{"compound": "YRuO4", "space_group": "P21/c", "method": "DFT-r2SCAN", "Y 4d orbital occupancy per atom": 1.1, "DOS-weighted average of E − E_VBM over occupied Y 4d states [eV]": -3.37, "Ru 4d orbital occupancy per atom": 5.5, "DOS-weighted average of E − E_VBM over occupied Ru 4d states [eV]": -4.18, "O 2p orbital occupancy per atom": 4.8, "DOS-weighted average of E − E_VBM over occupied O 2p states [eV]": -3.04}
{"compound": "MnFe2(PO4)3", "space_group": "C2/c", "method": "r2SCAN+U", "O 2p orbital occupancy per atom": 5.1, "DOS-weighted average of E − E_VBM over occupied O 2p states [eV]": -3.14}
{"compound": "Au2MnPt", "space_group": "P4/mmm", "method": "DFT-r2SCAN", "Mn 3d orbital occupancy per atom": 5.4, "occupied Mn 3d band center relative to the Fermi level [eV]": -3.45, "Pt 5d orbital occupancy per atom": 9.2, "occupied Pt 5d band center relative to the Fermi level [eV]": -3.11, "Au 5d orbital occupancy per atom": 9.7, "occupied Au 5d band center relative to the Fermi level [eV]": -4.96}
{"compound": "ordered Cd0.5Zn0.5Te", "space_group": "Cm", "method": "r2SCAN+rVV10", "Cd 4d orbital occupancy per atom": 10, "DOS-weighted average of E − E_VBM over occupied Cd 4d states [eV]": -8.44, "Zn 3d orbital occupancy per atom": 10, "DOS-weighted average of E − E_VBM over occupied Zn 3d states [eV]": -6.89, "Te 5s orbital occupancy per atom": 1.9, "DOS-weighted average of E − E_VBM over occupied Te 5s states [eV]": -11.04}
{"compound": "neodymium tungstate", "space_group": "C2/c", "method": "DFT-r2SCAN", "Nd 5d orbital occupancy per atom": 1.1, "DOS-weighted average of E − E_VBM over occupied Nd 5d states [eV]": -2.85, "W 5d orbital occupancy per atom": 3.1, "DOS-weighted average of E − E_VBM over occupied W 5d states [eV]": -3.69, "O 2p orbital occupancy per atom": 4.8, "DOS-weighted average of E − E_VBM over occupied O 2p states [eV]": -2.03}
{"compound": "Pd4Sb3Sn", "space_group": "Imm2", "method": "DFT-r2SCAN", "Sb 5s orbital occupancy per atom": 1.7, "occupied Sb 5s band center relative to the Fermi level [eV]": -9.70, "Sb 5p orbital occupancy per atom": 3.3, "occupied Sb 5p band center relative to the Fermi level [eV]": -3.62}
{"compound": "AlLuRh", "space_group": "Pnma", "method": "DFT-r2SCAN", "Al 3p orbital occupancy per atom": 2.1, "occupied Al 3p band center relative to the Fermi level [eV]": -3.09}
{"compound": "F6HfIn2", "space_group": "C2/m", "method": "r2SCAN+rVV10", "In 5s orbital occupancy per atom": 1.7, "DOS-weighted average of E − E_VBM over occupied In 5s states [eV]": -1.91, "In 5p orbital occupancy per atom": 0.6, "DOS-weighted average of E − E_VBM over occupied In 5p states [eV]": -3.92, "Hf 5d orbital occupancy per atom": 1.5, "DOS-weighted average of E − E_VBM over occupied Hf 5d states [eV]": -6.13}
{"compound": "ordered Ga1.5Al0.5Cl3", "space_group": "Cmc2_1", "method": "r2SCAN+rVV10", "Ga 4s orbital occupancy per atom": 1.9, "DOS-weighted average of E − E_VBM over occupied Ga 4s states [eV]": -2.52, "Ga 4p orbital occupancy per atom": 0.8, "Al 3p orbital occupancy per atom": 1.5, "Cl 3p orbital occupancy per atom": 5.4, "DOS-weighted average of E − E_VBM over occupied Cl 3p states [eV]": -2.81}
{"compound": "Cs2Au2ThSe4", "space_group": "C2/m", "method": "r2SCAN+rVV10", "Cs 5p orbital occupancy per atom": 6.0, "DOS-weighted average of E − E_VBM over occupied Cs 5p states [eV]": -8.89, "Au 5d orbital occupancy per atom": 9.6, "DOS-weighted average of E − E_VBM over occupied Au 5d states [eV]": -3.77, "Th 6d orbital occupancy per atom": 2.4, "Th 5f orbital occupancy per atom": 0.6}
{"compound": "FeO5Y2", "space_group": "Pnma", "method": "r2SCAN+U", "Y 4d orbital occupancy per atom": 1.1, "occupied Y 4d band center relative to the Fermi level [eV]": -2.72, "Fe 3d orbital occupancy per atom": 5.6, "occupied Fe 3d band center relative to the Fermi level [eV]": -5.44, "O 2p orbital occupancy per atom": 4.9, "occupied O 2p band center relative to the Fermi level [eV]": -2.28}
{"compound": "Cu2OTi3", "space_group": "P4_132", "method": "DFT-r2SCAN", "Ti 3d orbital occupancy per atom": 2.9, "occupied Ti 3d band center relative to the Fermi level [eV]": -1.73, "Cu 3d orbital occupancy per atom": 9.7, "occupied Cu 3d band center relative to the Fermi level [eV]": -3.33, "O 2p orbital occupancy per atom": 4.9, "occupied O 2p band center relative to the Fermi level [eV]": -7.37}